First-principles data

At the HSE06 level, silicon at the hafnium position neighboring the oxygen self-interstitial in o-hafnium oxide (Pca2₁) (charge +1, spin 1/2, about C1 symmetry, nucleus: Hf with 8 O at 2.03 to 2.87 Å, 2.87 Å from the atom with the most spin) (remark: the electron may be partly the host's own; the isotropic part lacks core polarization) shows an A_iso(¹⁷⁷Hf) of -0.54 MHz and a ¹⁷⁷Hf anisotropic hyperfine parameter b (A∥ = a + 2b) of 1.04 MHz. At the DD-PBE0 on HSE06 geometries level, Al on Hf's site next to W on Hf's site in HfZrO4 (Pc) (polar orthorhombic phase, Hf and Zr in alternate (001) planes, charge -2, spin 3/2, about C1 symmetry, nucleus: Hf with 7 O at 2.03 to 2.27 Å, 3.41 Å from the atom with the most spin) (remark: hardly checked against measurements for such a metal; the isotropic part lacks core polarization) shows an A_iso(¹⁷⁷Hf) of 5.35 MHz and a ¹⁷⁷Hf anisotropic hyperfine parameter b (A∥ = a + 2b) of 0.22 MHz.